Simulation summary

Crystal & Space group & Theory & Result \\
\hline
TaMo2 & P-3m1, No. 164 & DFT-r2SCAN & zz component of the Ta electric-field-gradient tensor in its principal axis system -0.39 ×10²¹ V/m²; (V_xx − V_yy)/V_zz at the Ta site 0.00; absolute value of the nuclear quadrupole coupling constant of tantalum 29.8 MHz; max. NQR freq. (Ta) 6.39 MHz \\
Rb4KPd3F12 & Im-3m, No. 229 & DFT-r2SCAN & zz component of the Rb electric-field-gradient tensor in its principal axis system 1.34 ×10²¹ V/m²; (V_xx − V_yy)/V_zz at the Rb site 0.00; absolute value of the nuclear quadrupole coupling constant of rubidium 4.34 MHz; max. NQR freq. (Rb) 2.17 MHz; zz component of the K electric-field-gradient tensor in its principal axis system 0.00 ×10²¹ V/m² \\